Computed values

Formula; Symmetry; Functional; Shear modulus [GPa]; Young's modulus of elasticity [GPa]
CuMgTe2Se2O10; P-1, triclinic; r2SCAN+U+rVV10; 26; 65